DFT results

According to EAM (force field), B2 AuMg (Pm-3m) (remark: without LO-TO splitting) has a highest-frequency Γ mode without LO–TO splitting of 255 1/cm.

According to r2SCAN meta-GGA, La$_6$LuO$_2$Sc (Fm$\bar{3}$m, cubic) (-1% biaxial strain in the (001) plane) (remark: without LO-TO splitting) has a highest-frequency Γ mode without LO–TO splitting of 325 1/cm.

At the SG4 level, ordered Cd$_{0.75}$Hg$_{0.25}$Te (R3m, rhombohedral) (remark: without LO-TO splitting) shows a highest-frequency Γ mode without LO–TO splitting of 156 1/cm.

At the HSE06 hybrid DFT level, Co$_3$CuTa$_2$ (R$\bar{3}$m, rhombohedral) (+2.25% shear strain between [0001] and [1-100]) (remark: without LO-TO splitting) shows a highest-frequency Γ mode without LO–TO splitting of 420 1/cm.

According to SevenNet-0+D3(BJ) (machine-learned potential), Ag$_2$Cl$_3$Cs (Immm, orthorhombic) (remark: without LO-TO splitting) has a highest-frequency Γ mode without LO–TO splitting of 210 1/cm.

According to r2SCAN meta-GGA, BiCsSeTe (R3m, rhombohedral) (remark: without LO-TO splitting) has a highest-frequency Γ mode without LO–TO splitting of 141 1/cm.

According to PET-OMAD-S (machine-learned potential), BePbSb$_2$ (I$\bar{4}$2d, tetragonal) (remark: without LO-TO splitting) has a highest-frequency Γ mode without LO–TO splitting of 494 1/cm.

According to DFT (PBEsol), Mn$_2$NiSr (R3m, rhombohedral) (remark: not the ground state; without LO-TO splitting) has a highest-frequency Γ mode without LO–TO splitting of 277 1/cm.

According to r2SCAN meta-GGA, CuGe$_3$Sr (I4mm, tetragonal) (remark: without LO-TO splitting) has a highest-frequency Γ mode without LO–TO splitting of 219 1/cm.

At the r2SCAN meta-GGA level, GaTi$_5$ (Cmmm, orthorhombic) (+3% uniaxial strain along [001], other dimensions held) (remark: without LO-TO splitting) shows a highest-frequency Γ mode without LO–TO splitting of 253 1/cm.

At the MACE-MPA-0 (machine-learned potential) level, Ag$_3$CuNi (Cm, monoclinic) (at 16 GPa) (remark: without LO-TO splitting) shows a highest-frequency Γ mode without LO–TO splitting of 230 1/cm.

According to DFT (PBEsol), Cs$_2$H$_6$Pd (Fm$\bar{3}$m, cubic) (at 3 GPa) (remark: without LO-TO splitting) has a highest-frequency Γ mode without LO–TO splitting of 1977 1/cm.

According to r2SCAN+D3(BJ), Al$_2$SSe$_2$ (Cm, monoclinic) (remark: without LO-TO splitting) has a highest-frequency Γ mode without LO–TO splitting of 462 1/cm.

At the DFT (PBEsol) level, ordered CdS$_{0.75}$Se$_{0.125}$Te$_{0.125}$ (R3m, rhombohedral) (-2% uniaxial strain along [0001]) (remark: without LO-TO splitting) shows a highest-frequency Γ mode without LO–TO splitting of 294 1/cm.

According to DFT (PBEsol), AsLaSSr (R3m, rhombohedral) (+1.8% shear strain between [11-20] and [0001]) (remark: without LO-TO splitting) has a highest-frequency Γ mode without LO–TO splitting of 207 1/cm.

At the r2SCAN meta-GGA level, rhombohedral GeTe (+1% biaxial strain in the (0001) plane) (remark: without LO-TO splitting) shows a highest-frequency Γ mode without LO–TO splitting of 151 1/cm. When unstrained GeTe (rhombohedral, R3m) is measured, the highest zone-centre phonon is 122 cm⁻¹ (A1 mode, Raman).